G0W0+BSE gives NaHS [#87] a refractive index at λ = 589 nm from the Bethe–Salpeter equation of 1.973. G0W0+BSE predicts that Li5TlO4 [#10] has a refractive index at λ = 589 nm from the Bethe–Salpeter equation of 2.028. HSE06+BSE gives Ga2Si2O7 [#12] a refractive index at λ = 589 nm from the Bethe–Salpeter equation of 1.883. HSE06+BSE gives SrGa4O7 [#15] (+0.75% [010] uniaxial strain) a refractive index at λ = 589 nm from the Bethe–Salpeter equation of 1.835. HSE06+BSE predicts that ordered Mg0.5Zn0.5O [#156] (+4.5% [0001] uniaxial strain) has a refractive index at λ = 589 nm from the Bethe–Salpeter equation of 1.985. HSE06+BSE predicts that Ga2O3 [#148] (pressure: 3 GPa) has a refractive index at λ = 589 nm from the Bethe–Salpeter equation of 2.006. When Ga2O3 (C2/m) at ambient pressure is measured, the refractive index is 1.93. HSE06+BSE predicts that Ca3Tl3SeS2Cl3 [#8] (+2% [100] uniaxial strain) has a refractive index at λ = 589 nm from the Bethe–Salpeter equation of 2.514. HSE06+BSE predicts that K3ClBr2 [P-3m1] has a refractive index at λ = 589 nm from the Bethe–Salpeter equation of 1.773. HSE06+BSE predicts that Mg2SbN3 [Cmc21] (on the lattice of Mg2AsN3) has a refractive index at λ = 589 nm from the Bethe–Salpeter equation of 2.319. G0W0+BSE predicts that hexagonal ZnSe (under biaxial strain of -1% in the (11-20) plane) has a refractive index at λ = 589 nm from the Bethe–Salpeter equation of 2.675. In experiments on unstrained ZnSe (F-43m), the refractive index is 2.4 (infrared). HSE06+BSE gives YScIn2N4 [#166] (+1.6% [0001] uniaxial strain) a refractive index at λ = 589 nm from the Bethe–Salpeter equation of 2.942. HSE06+BSE gives Si2N2O [Cmc21] (+1.5% biaxial strain in the (001) plane) a refractive index at λ = 589 nm from the Bethe–Salpeter equation of 1.923. In experiments on unstrained Si2N2O (sinoite, Cmc21), the refractive index is 1.74 (at 589 nm, least principal value).